1. glassy MgSiO3, reaction Mg-O + H2O → Mg-OH + H-O of one molecule with one Mg-O bond, at one 1.97 Å bond picked for a low transition state and for a low product, with the attacked Mg bonded to 4 O, and the leaving O to 1 Si and 2 Mg at angles of 91° and 141° to the bond: PBE0-D3(BJ) on r²SCAN+rVV10 geometries (remark: not checked against measurements; a learned potential made the glass; other bonds change too; the search is unsure in glasses with a metal) energy of the molecule beside the bond before it reacts (relative to the free gas and the empty glass) -1.50 eV
2. a 6-atom Ni cluster on monolayer WSe2, lowest form found, unreacted with the surface: PBEsol (remark: the same calculation in r2SCAN+rVV10 missed its lab check) binding energy per atom against isolated adatoms (positive if bound) 0.17 eV, energy per atom relative to the bulk metal 1.90 eV, binding energy per atom against free atoms (positive if bound) 3.56 eV
3. C6H6 adsorbed on Si-terminated tetragonal WSi2(112), periodic surface cell of 1.66 square nanometres: rev-vdW-DF2 (remark: not checked against measurements; at best metastable in rev-vdW-DF2; a forced packing, past saturation) mean adsorption energy per adsorbate (negative if bound) (4.8 per nm²) 0.92 eV
4. NiAl (Pm-3m), Pt on Al's site: RPBE + defect scattering theory (remark: not checked against measurements) residual resistivity in the dilute limit 5.80 μΩ cm per at.%
5. amorphous InGaZnO_x (In/Ga/Zn molar ratio 3/1/2), In atom (bonded to 6 O at 2.13 to 2.24 Å), quenched sample no. 2, free of defects: HSE06 on r²SCAN geometries (remark: such values missed their lab check, which had only other elements; a learned potential made the glass) quadrupole coupling C_Q of ¹¹⁵In 65 MHz
6. InAl7N8 (Cm, No. 8), Ta-on-In substitution, chemically ordered alloy: r²SCAN distance from the Ta atom to its nearest neighbour, N (charge +2) 1.94 Å, displacement of the Ta atom from the lattice site (charge +2) 0.05 Å, distance from the Ta atom to its nearest neighbour, N (charge +1) 1.97 Å, displacement of the Ta atom from the lattice site (charge +1) 0.10 Å, distance from the Ta atom to its nearest neighbour, N (charge 0) 1.93 Å, displacement of the Ta atom from the lattice site (charge 0) 0.21 Å
7. vacancy-compensated Sc-doped ZrO2 in the antipolar Pbca structure, 6.25% Sc on cation sites, 1.56% V_O on O sites, Zr30Sc2O63 SQS supercell, one configuration, matched to the polar phase's (001) plane at +2% biaxial strain, own lowest-energy orientation: r²SCAN+rVV10 effective coordination number of Sc 6.3, mean bond length of Sc 2.160 Å, effective coordination number of Zr 6.7, mean bond length of Zr 2.158 Å, effective coordination number of O 3.4, mean bond length of O 2.156 Å
8. dissociative ionization of gaseous HCO into CO + H⁺ + 2 e⁻ by electron impact: PBE0-D3(BJ)//ωB97X-D3(BJ) (remark: not checked against measurements) thermochemical threshold energy at 0 K 14.50 eV